Formula	Symmetry	System	Functional	Remark	Result
Nb₂VCN₂	P3m1	-	GGA-PBEsol	-	density of states within about 0.4 eV of the Fermi level 0.438 states/eV per atom
NaO(11-20) surface	P6₃/mmc	9.2 Å film	r²SCAN+D4	-	calculated band gap 2.1 eV
CaPdIn₂	-	(001) thin film, about 8 Å thick, with Sn for the outermost In	vdW-DF-cx	-	work function 4.3 eV
MgZn2CrN4	Pmn21	Ga substituting for Zn, 1 in 8	HSE	-	calculated gap between filled and empty levels 1.270 eV; net spin moment of the cell 1 μB; largest spin moment on one atom 0.890 μB
ordered Mg₀.₅Cd₀.₂₅Zn₀.₂₅Te(11-20) surface	R3m	4.5 Å film	HSE	-	electron affinity 2.9 eV
Te₂As₂Se	-	2D form	WC	-	ionization potential 4.8 eV
Pd₅Au₄Ag₂	P-1	Pt_{Ag} center, 1 in 6	r²SCAN	-	lattice constant a 4.910 Å; lattice constant b 4.936 Å; lattice constant c 7.486 Å; mean distance from the doped site to its 12 nearest neighbours 2.827 Å; change in volume per atom -0.352 %
Zr₂Co₂Au	P4/mbm	Co_{Zr}[0] center, 30-atom cell, from the pure elements	AM05	doubtful: it includes the strain energy of another functional's geometry	formation energy 2.4 eV